reaction in which H₂O₂ in water oxidizes the aluminum–phosphorus bond of the AlP model cluster Al(OH)₂(H₂O)-PH₂, stepwise oxidation mechanism, 3 additional explicit waters, etchant concentration 1 mol/L by PBE0-D3(BJ)/SMD//B3LYP-D4 (remark: this method missed its lab check; includes the metal's uptake of water; the metal may hold too few waters) → free energy of the pre-reaction complex with respect to the isolated reactants at 25 °C -17.1 kJ mol⁻¹, Gibbs free energy of the first transition state (H transfer) relative to the separated reactants at 25 °C 20.0 kJ mol⁻¹, Gibbs energy of I1 relative to the free reactants, with the bond whole and no new non-water group on the metal, at 25 °C -23.4 kJ mol⁻¹, Gibbs free energy of TS2 (Al–O bond formation) relative to the separated reactants at 25 °C -16.3 kJ mol⁻¹, free energy of intermediate 2, with the bond unbroken and a new non-aqua ligand on the metal centre, relative to the isolated reactants at 25 °C -27.4 kJ mol⁻¹, ΔG‡ of TS3 (step with 2 H transfers) with respect to the separated reactants at 25 °C -10.9 kJ mol⁻¹
hydrolysis of the Si–C bond of Si(OH)₃-CH₃ (a low-k organosilicate cluster model) in aqueous solution, no further explicit solvent waters, etchant at 1 M, direct pathway, no adduct by r2SCAN-D4/SMD//B3LYP-D4 (remark: this method missed its lab check) → free energy of the pre-reaction complex with respect to the isolated reactants at 25 °C 6.3 kJ mol⁻¹, free energy of the activated complex relative to the isolated reactants, Si-O bond forming as the Si-C bond breaks with H transfer, 25 °C 192.4 kJ mol⁻¹, ΔG of the product complex vs. separated reactants (25 °C) -81.9 kJ mol⁻¹
the aqueous cleavage of the Zr-O bond of Zr(OH)3-OZr(OH)3 (a cluster model of ZrO2) by HF2⁻ with NH4⁺, 3 further explicit waters, etchant at 1 mol/L, its parts already together, a path on which the metal first binds the new group by ωB97M-V/SMD//B3LYP-D4 (remark: this method missed its lab check; includes the metal's uptake of water; the metal may hold too few waters; forms with a further bridge, which can be much lower, were left out) → free energy of the pre-reaction complex with respect to the isolated reactants at 25 °C -66.0 kJ mol⁻¹, ΔG_TS1 relative to the sum of the isolated reactants (Zr–F bond making, T = 25 °C) -55.5 kJ mol⁻¹, free energy of intermediate 1 (bond not yet cleaved, new ligand other than water bound to the metal) at 25 °C with respect to the separated reactants -120.0 kJ mol⁻¹, ΔG‡_TS2 vs. infinitely separated reactants, Zr-F formation with Zr-O scission, 25 °C -86.9 kJ mol⁻¹, free energy of intermediate 2, with the bond unbroken and a new non-aqua ligand on the metal centre, relative to the isolated reactants at 25 °C -153.1 kJ mol⁻¹, ΔG‡ of TS3 (step with 2 H transfers) with respect to the separated reactants at 25 °C -119.7 kJ mol⁻¹
aqueous-phase reaction of H2O with SiF₃-SiH₂SiH₃ (Si cluster model) that breaks the Si-Si bond, extra explicit H2O: 3, medium: pure water, mechanism: associative by ωB97M-V/SMD//B3LYP-D4 (remark: this method missed its lab check) → free energy of the pre-reaction complex with respect to the isolated reactants at 25 °C 19.6 kJ mol⁻¹, Gibbs free energy difference ΔG at 25 °C of transition state 1 (Si-O formation accompanied by H transfer) with respect to the sum of the isolated reactants 46.7 kJ mol⁻¹, Gibbs free energy change for forming the intermediate adduct from the separated reactants at 25 °C 8.9 kJ mol⁻¹, Gibbs free energy of TS2 (Si–Si cleavage with 3 H transfers) relative to the separated reactants at 25 °C 86.1 kJ mol⁻¹, ΔG of the product complex vs. separated reactants (25 °C) -90.0 kJ mol⁻¹
the aqueous cleavage of the Si-H bond of SiH(GeH3)2-H (a cluster model of SiGe) by HF2⁻ with NH4⁺, 3 further explicit waters, etchant at 1 mol/L, its parts already together, associative path by PBE0-D3(BJ)/SMD//B3LYP-D4 (remark: this method missed its lab check) → free energy of the pre-reaction complex with respect to the isolated reactants at 25 °C 24.6 kJ mol⁻¹, ΔG(separated reactants → TS1) for Si-F formation with 2 H transfers at 25 °C 73.7 kJ mol⁻¹, Gibbs free energy change for forming the intermediate adduct from the separated reactants at 25 °C 61.7 kJ mol⁻¹, ΔG_TS2 (Si-H breaking + H transfer, T = 25 °C, relative to the free reactants) 81.0 kJ mol⁻¹, ΔG of the product complex vs. separated reactants (25 °C) -23.9 kJ mol⁻¹
Zr–O bond cleavage in Zr(OH)₃-OZr(OH)₃ (a cluster model of ZrO₂) by F⁻ in aqueous solution, explicit solvation +1 H₂O, etchant 1 mol·L⁻¹, initial binding of the incoming group at the metal by ωB97M-V/C-PCM//B3LYP-D4 (remark: this method missed its lab check; includes the metal's uptake of water; the metal may hold too few waters; with so few waters the separated reactants lie too high, so the etchant seems too reactive; forms with a further bridge, which can be much lower, were left out) → free energy of the pre-reaction complex with respect to the isolated reactants at 25 °C -49.5 kJ mol⁻¹, ΔG_TS1 relative to the sum of the isolated reactants (Zr–F bond making, T = 25 °C) -44.1 kJ mol⁻¹, free energy of intermediate 1 (bond not yet cleaved, new ligand other than water bound to the metal) at 25 °C with respect to the separated reactants -133.0 kJ mol⁻¹, Gibbs free energy change from the isolated reactants to the second transition state (hydrogen transfer) at 25 °C -66.0 kJ mol⁻¹, free energy of intermediate 2, with the bond unbroken and a new non-aqua ligand on the metal centre, relative to the isolated reactants at 25 °C -124.0 kJ mol⁻¹, Gibbs free energy of TS3 (Zr-O bond cleavage) relative to the separated reactants at 25 °C -58.2 kJ mol⁻¹
Si–O bond cleavage in Si(OH)₂F-OSiH₃ (a cluster model of SiO₂) by F⁻ in aqueous solution, extra explicit waters: 4, etchant: 1 M, mechanism: associative by ωB97M-V/SMD//B3LYP-D4 (remark: this method missed its lab check) → free energy of the pre-reaction complex with respect to the isolated reactants at 25 °C 0.4 kJ mol⁻¹, ΔG_TS1 relative to the sum of the isolated reactants (Si–F bond making, T = 25 °C) 14.7 kJ mol⁻¹, Gibbs free energy change for forming the intermediate adduct from the separated reactants at 25 °C -3.7 kJ mol⁻¹, free energy of the second transition state (Si–O bond breaking) relative to the isolated reactants at 25 °C 58.3 kJ mol⁻¹, ΔG of the product complex vs. separated reactants (25 °C) 22.7 kJ mol⁻¹
the aqueous cleavage of the B-O bond of B(OH)F-OSi(OH)3 (a cluster model of borosilicate glass) by H2F3⁻, 3 further explicit waters, etchant at 1 mol/L, associative path by r2SCAN-D4/SMD//B3LYP-D4 (remark: this method missed its lab check) → free energy of the pre-reaction complex with respect to the isolated reactants at 25 °C 0.3 kJ mol⁻¹, ΔG(separated reactants → TS1) for B-F formation with 2 H transfers at 25 °C 9.5 kJ mol⁻¹, Gibbs free energy change for forming the intermediate adduct from the separated reactants at 25 °C -34.3 kJ mol⁻¹, ΔG of the product complex vs. separated reactants (25 °C) -28.3 kJ mol⁻¹
bond-cleaving attack of HF, accompanied by HCl, on the Si–N bond of the Si3N4 cluster model Si(OH)F₂-NHSiH₃ in water, associative reaction path, 1 M etchant as a preformed complex, 3 added explicit waters by DLPNO-CCSD(T)/CBS//B3LYP-D4 plus ωB97M-V/SMD solvation (remark: this method missed its lab check) → free energy of the pre-reaction complex with respect to the isolated reactants at 25 °C 20.2 kJ mol⁻¹, Gibbs free energy difference ΔG at 25 °C of transition state 1 (Si-F formation accompanied by H transfer) with respect to the sum of the isolated reactants 40.3 kJ mol⁻¹, Gibbs free energy change for forming the intermediate adduct from the separated reactants at 25 °C -26.3 kJ mol⁻¹, ΔG of the product complex vs. separated reactants (25 °C) -56.1 kJ mol⁻¹
HF₂⁻-induced splitting of the Si–N bond of the water-solvated silicon nitride cluster SiF₃-NHSiH₃, extra explicit waters: 2, etchant: 1 M, mechanism: associative by ωB97M-V/C-PCM//B3LYP-D4 (remark: this method missed its lab check) → free energy of the pre-reaction complex with respect to the isolated reactants at 25 °C 22.8 kJ mol⁻¹, Gibbs free energy difference ΔG at 25 °C of transition state 1 (Si-F formation accompanied by H transfer) with respect to the sum of the isolated reactants 23.6 kJ mol⁻¹, relative Gibbs energy of intermediate 1 (adduct, 25 °C, separated reactants = 0) -22.1 kJ mol⁻¹, Gibbs energy ΔG of the 2nd intermediate (addition complex) relative to the infinitely separated reactants at 25 °C -2.3 kJ mol⁻¹, Gibbs free energy change for forming the third intermediate (adduct) from the isolated reactants at 25 °C -57.9 kJ mol⁻¹, Gibbs free energy of the fourth transition state (Si-N bond cleavage) relative to the separated reactants at 25 °C -31.5 kJ mol⁻¹
aqueous cleavage of the Ge-Ge bond of GeH3-GeH3 (a cluster model of germanium) by water (helped by H3PO4), 3 extra explicit H2O, [etchant] = 1 M, direct route, no adduct by ωB97M-V/C-PCM//B3LYP-D4 (remark: this method missed its lab check) → free energy of the pre-reaction complex with respect to the isolated reactants at 25 °C 34.4 kJ mol⁻¹, ΔG‡ relative to separated reactants at 25 °C (TS1: Ge–O forming, Ge–Ge breaking, H transfer) 187.8 kJ mol⁻¹, relative free energy of the post-cleavage intermediate carrying a new group on its center (25 °C, sum of isolated reactants set to zero) 188.4 kJ mol⁻¹, ΔG‡ of TS2 (2 H transfers) measured from the separated reactants at 25 °C 195.9 kJ mol⁻¹, ΔG of the product complex vs. separated reactants (25 °C) 44.7 kJ mol⁻¹
aqueous oxidation of the Ge-Ge bond of GeH3-GeH3 (a cluster model of germanium) by H2O2 with NH3, microsolvated by 3 additional waters, 1 M etchant with its components preassociated, oxidation in a single step by ωB97M-V/C-PCM//B3LYP-D4 (remark: this method missed its lab check) → free energy of the pre-reaction complex with respect to the isolated reactants at 25 °C 40.2 kJ mol⁻¹, ΔG‡ (separated-reactant reference), 2 Ge-O bonds form while Ge-Ge and O-O break, 25 °C 147.0 kJ mol⁻¹, ΔG of the product complex vs. separated reactants (25 °C) -309.4 kJ mol⁻¹